When a suspended (001)-oriented film, 1.07 nm in thickness, of titanium disilicide (TiSi<sub>2</sub>) (space group Fddd) (with a the shortest axis and c the longest, 5 atomic layers, with 5.1 H atoms/nm² adsorbed in an ordered layer on the top face) is calculated with r2SCAN, the height of H above the film's highest atom is 1.15 Å, the shortest distance from adsorbed H to Si is 1.66 Å and the shortest distance from adsorbed H to Ti is 1.98 Å.